ωB97M-V/SMD//B3LYP-D4 gives the second transition state in the aqueous cleavage of the Si-P bond of Si(OH)3-PH2 (a cluster model of phosphorus-doped silicon) by HF (3 further explicit waters, etchant at 1 mol/L, associative path; at this point: Si-P breaks and H transfer) a Si-P Wiberg bond order (bond to the leaving group) of 0.61, an intrinsic atomic orbital charge on the central Si of 1.76 e and an intrinsic atomic orbital charge on the leaving P of -0.10 e.